1. BiScSTe2, 2D form, +2% biaxial strain in its plane: r2SCAN (remark: doubtful) electron affinity 5.27 eV
2. GeSSe, 2D form, -2.4% uniaxial strain in its plane, at right angles to a shortest lattice vector: r2SCAN (remark: doubtful) electron affinity 5.69 eV
3. hafnium disulfide, 2D form: r2SCAN electron affinity 5.04 eV
4. ordered GeS0.5Se0.5, 2D form: PBEsol electron affinity 3.39 eV
5. ordered ReSe1.5S0.5, 2D form, +0.75% biaxial strain in its plane: PBE (remark: doubtful) electron affinity 3.93 eV
6. PtS2, sheet: PBEsol electron affinity 4.58 eV
7. WSSe, sheet, -2.4% biaxial strain in its plane: PBE (remark: doubtful) electron affinity 3.84 eV
8. VReS4, 2D form: LDA electron affinity 4.53 eV
9. PbBi2Se4, 2D form: PBEsol electron affinity 5.10 eV
10. tin monoxide, 2D form, -0.5% biaxial strain in its plane: HSE06 electron affinity 2.71 eV
11. boron antimonide, 2D form: PW91 electron affinity 4.19 eV
12. Sn3S4Se2, sheet, +0.5% biaxial strain in its plane: PBEsol (remark: doubtful) electron affinity 5.15 eV
13. indium monosulfide, 2D form: HSE06@PBE electron affinity 4.16 eV
14. bismuth telluride, 2D form, +1% uniaxial strain along a shortest lattice vector: RPBE+D3 electron affinity 4.28 eV
15. antimony(III) telluride, 2D form: LAK electron affinity 4.27 eV
16. ordered InSe0.5S0.5, 2D form, +4% uniaxial strain in its plane, at right angles to a shortest lattice vector: PBE0@PBE electron affinity 3.95 eV